First-principles data

When a neutral Ge-on-Sr antisite in SrGeSe3 in C2/m (30-atom cell, from the pure elements) is calculated with DFT (PBEsol), the formation energy is 3.98 eV.

When the neutral Mo vacancy (V_Mo) (next to 4 Se and 2 Te) in MoTaSe3Te in Pmm2 (24-atom host supercell, chemical potentials taken from the elemental phases) is calculated with r²SCAN+rVV10 (remark: doubtful: the cells may differ in a second way, such as a distortion that only some of them made, so their differences needn't come from the stated change), the formation energy is 2.77 eV.

We ran HSE06 hybrid DFT on a neutral Sn vacancy in K2H6SnO6 in R-3 (60-atom cell, from the pure elements) and found that its formation energy is 8.36 eV.

We ran DFT-LDA on the neutral O vacancy (V_O) (site 3 of 4) in monazite-type CaSO4 (24-atom host supercell, chemical potentials taken from the elemental phases) (remark: doubtful: it includes the strain energy of another functional's geometry) and found that its formation energy is 3.20 eV.

We ran BLYP on neutral B in an interstitial position (B_i) in Zn2RuZr3 in P-3m1 (36-atom host supercell, chemical potentials taken from the elemental phases) (remark: doubtful: it includes the strain energy of another functional's geometry) and found that its formation energy is 0.17 eV.

We ran HSE06 hybrid DFT on a neutral P antisite on the Sb site (P_Sb) (site 2 of 5) in Al3In3PSb5 in P3m1 (36-atom host supercell, chemical potentials taken from the elemental phases) (remark: doubtful: it includes the strain energy of another functional's geometry) and found that its formation energy is -0.13 eV.

We ran DFT (PBEsol) on a neutral La antisite on the Ca site (La_Ca) in AlLaCa2N in P4/mmm (30-atom host supercell, chemical potentials taken from the elemental phases) and found that its formation energy is -0.61 eV.

When a neutral Se antisite on the Pt site (Se_Pt) in a sheet of PtSnHfSe6 (36-atom host supercell, chemical potentials taken from the elemental phases) is calculated with r2SCAN meta-GGA, the formation energy is 1.91 eV.

We ran HSE06 hybrid DFT on a neutral Pd vacancy (site 2 of 3) in Pd5AuIn6 in P2/m (24-atom cell, from the pure elements) (remark: doubtful: it includes the strain energy of another functional's geometry) and found that its formation energy is 1.30 eV.

When a neutral As antisite on the Al site (As_Al) (site 4 of 6) in ordered In0.25Al0.75P0.625As0.375 in P3m1 (64-atom host supercell, chemical potentials taken from the elemental phases) is calculated with HSE06 hybrid DFT (remark: doubtful: it includes the strain energy of another functional's geometry), the formation energy is 2.78 eV.

We ran PET-OMat-S (machine-learned potential) on a neutral Zn-on-Y antisite (14-fold site) in Y5Zn2Bi in I4/mcm (32-atom cell, from the pure elements) and found that its formation energy is 0.46 eV.

When a neutral Cd-on-Te antisite (site 3 of 3) in Pb2Cd6Se5Te3 in P1 (32-atom cell, from the pure elements) is calculated with DFT (PBEsol), the formation energy is 2.30 eV.

We ran SevenNet-l3i5 (machine-learned potential) on a neutral Mg vacancy (site 3 of 3) in Mg7Zn in P3m1 (72-atom cell, Mg-rich) and found that its formation energy is 0.56 eV.

When a neutral Na antisite on the K site (Na_K) (site 1 of 2) in GaNaK2I4 in P2/m (32-atom host supercell, chemical potentials taken from the elemental phases) is calculated with r²SCAN-L (remark: doubtful: it includes the strain energy of another functional's geometry), the formation energy is 0.49 eV.

We ran DFT (PBEsol) on the neutral Au vacancy (V_Au) in AuK3Se2 in R-3c (24-atom host supercell, chemical potentials taken from the elemental phases) and found that its formation energy is 1.68 eV.

We ran vdW-DF3-opt1 on a neutral Si antisite on the Ge site (Si_Ge) (site 3 of 3) in Ge3Si11 in Cm (28-atom simulation cell, Si-rich chemical potentials) (remark: doubtful: it includes the strain energy of another functional's geometry) and found that its formation energy is 0.01 eV.

When the neutral Ni vacancy (V_Ni) (site 3 of 3) in Ni5CoFe2 in Pbam (32-atom host supercell, chemical potentials taken from the elemental phases) is calculated with SevenNet-0 (machine-learned potential), the formation energy is 1.20 eV.

When a neutral Ga antisite on the Zn site (Ga_Zn) (site 2 of 2) in GaZn3O4 in I-42m (32-atom host supercell, chemical potentials taken from the elemental phases) is calculated with SOGGA (remark: doubtful: it includes the strain energy of another functional's geometry), the formation energy is 0.90 eV.

When a neutral Ti antisite on the Al site (Ti_Al) in Al3CuTi2 in P63/mmc (36-atom host supercell, chemical potentials taken from the elemental phases) is calculated with DFT (PBEsol), the formation energy is 0.99 eV.

We ran r²SCAN+rVV10+SOC on the neutral Pb vacancy (V_Pb) (site 2 of 2) in SnTiPb2O6 in R3 (30-atom host supercell, chemical potentials taken from the elemental phases) and found that its formation energy is 4.52 eV.

We ran DFT (PBEsol) on the neutral K vacancy (V_K) (site 2 of 2) in PbCdK2O4 in P2/m (32-atom host supercell, chemical potentials taken from the elemental phases) and found that its formation energy is 3.08 eV.

When the neutral In vacancy (V_In) (site 2 of 4) in ordered In0.875Al0.125Sb in Amm2 (32-atom host supercell, chemical potentials taken from the elemental phases) is calculated with HSE06 hybrid DFT (remark: doubtful: it includes the strain energy of another functional's geometry), the formation energy is 3.19 eV.

When a neutral Rh vacancy in SrMgRh2Ge2 in P4mm (24-atom cell, from the pure elements) is calculated with BEEF-vdW (remark: doubtful: it includes the strain energy of another functional's geometry), the formation energy is 1.88 eV.

We ran optB88-vdW on neutral H in an interstitial position (H_i) in CdKSbCl6 in P312 (27-atom host supercell, chemical potentials taken from the elemental phases) (remark: doubtful: it includes the strain energy of another functional's geometry) and found that its formation energy is 1.69 eV.

We ran HSE06 hybrid DFT on a neutral Se antisite on the Br site (Se_Br) (site 1 of 2) in Tl2SeBr6 in I4/m (36-atom host supercell, chemical potentials taken from the elemental phases) (remark: doubtful: it includes the strain energy of another functional's geometry) and found that its formation energy is 1.98 eV.

We ran r²SCAN+rVV10 on a neutral Kr interstitial in SrMnTeO6 in P312 (27-atom cell, from the pure elements) and found that its formation energy is 4.58 eV.

When the neutral Zn vacancy (V_Zn) in ordered Mg2.5Zn0.5Ag2 in P4/mmm (40-atom host supercell, chemical potentials taken from the elemental phases) is calculated with BEEF-vdW (remark: doubtful: it includes the strain energy of another functional's geometry), the formation energy is 0.47 eV.

We ran r2SCAN meta-GGA on the neutral Hf vacancy (Vac_Hf) (site 3 of 3) in VHf3S8 in P2/m (24-atom host supercell, chemical potentials taken from the elemental phases) (remark: doubtful: it includes the strain energy of another functional's geometry) and found that its formation energy is 8.29 eV.

We ran r2SCAN meta-GGA on the neutral Ge vacancy (V_Ge) (next to 8 Ge, 2 Nb, 1 Si and 3 Ti) in NbTi3Ge5Si3 in P2 (36-atom host supercell, chemical potentials taken from the elemental phases) and found that its formation energy is 1.60 eV.

When a neutral C-on-Ga antisite in Ti2GaC in R-3m (64-atom cell, from the pure elements) is calculated with MACE-MPA-0 (machine-learned potential), the formation energy is 3.39 eV.

We ran DFT (PBEsol) on a neutral Nb vacancy (site 1 of 3) in Nb3Mo3Al2C4 in P3m1 (48-atom cell, from the pure elements) (remark: doubtful: the cells may differ in a second way, such as a distortion that only some of them made, so their differences needn't come from the stated change) and found that its formation energy is 3.65 eV.

We ran DFT (PBEsol) on the neutral Ge vacancy (V_Ge) in Rh2SrSiGe in I4mm (25-atom host supercell, chemical potentials taken from the elemental phases) and found that its formation energy is 2.98 eV.